First-principles data

Hf2VWC4 (space group C2/m, #12) by LAK (remark: doubtful: it includes the strain energy of another functional's geometry) => formation energy per atom -0.61 eV atom⁻¹